DFT results

Compound	System	Theory	Remark	Result
α-quartz SiO2(0001) surface bearing 9.7 geminal silanols per nm², with 9.7 OH per nm² then replaced by Cl	simulation cell with a 1.44 nm² cross-section parallel to the surface	r²SCAN+rVV10	a rebuilt layer, which a real surface needn't reach; from a provisional projection	mean ICOHP for Cl-Si pairs where the added Cl binds to 1 Si -8.17 eV; average covalent bond order ICOBI between Cl and Si for newly added Cl bonded to 1 Si 0.92
copper interstitial in amorphous Zr2Al2O7	q = -1, ensemble mean over amorphous models, lowest-energy site in each	r2SCAN	this method missed its lab check; a learned potential made the glass; charge or spin leaves the guest in some cells	d_NN of Cu 1.91 Å
α-Al2O3(0001) (hydroxylated, bridging OH: 15.3 nm⁻²)	band of the O-H stretch of hydrogen-bonded OH bonded to two Al (one mode per cell) at the reacting site before the step O-H* + MoF6 → O-MoF5* + HF, cell covering 1.4 square nanometres	PBEsol	-	d_avg of the bonds involved in the stretching mode 0.989 Å
amorphous InGaZnO4	Ga atom (bonded to 4 O; 2.69 Å from the defect) at interstitial H (charge -1; as H on metal; nearest metals Ga at 1.8 Å, In at 1.9 Å, Ga at 2.7 Å, Zn at 3.0 Å and In at 3.1 Å)	r2SCAN	not checked against measurements; a learned potential made the glass; usually not the lowest form at this charge; without the cell's charged background, about 0.2 eV higher per unit of positive charge; with the core hole its sign may differ	initial-state gallium 1s core-electron binding energy minus its mean value in the film without defects -0.07 eV; initial-state contribution to the Ga 1s binding energy shift, referenced to the same atom with no defect present -0.04 eV